DFT results

Crystal  Space group  Case  Method  ⁶⁹Ga quadrupolar coupling constant C$_{Q}$ [MHz]  net spin within the atom's Voronoi cell [electrons]
wurtzite GaN  P63mc  Sr on Ga's site, charge 0, spin 1/2, about Cs symmetry, nucleus: Ga with 4 N at 1.93 to 1.95 Å, 3.29 Å from the atom with the most spin  r2SCAN on HSE06 geometries  -4.18  -0.002